perovskite-phase BiAlO3, space group R3c, zero stress, pseudocubic axes with a ≤ b ≤ c by DFT (LDA) (remark: the same calculation in r2SCAN+rVV10 missed its lab check; the cell is polar, so this may be a frozen ferroelectric's response) -> relative weight of the soft mode in the phonon part of the permittivity (E ∥ b) 0.27, fractional soft-mode contribution to ε_ion along c 0.27
anatase TiO2 with 2 Bi for Ti and 1 O vacancy in 12 formula units, lowest arrangement found, stress-free, space group P1, the ideal anatase cell's axes a ≤ b by DFT (LDA) (remark: the same calculation in r2SCAN+rVV10 missed its lab check; the anatase cell is partly reconstructed) -> relative weight of the soft mode in the phonon part of the permittivity (E ∥ b) 0.16, fractional soft-mode contribution to ε_ion along c 0.10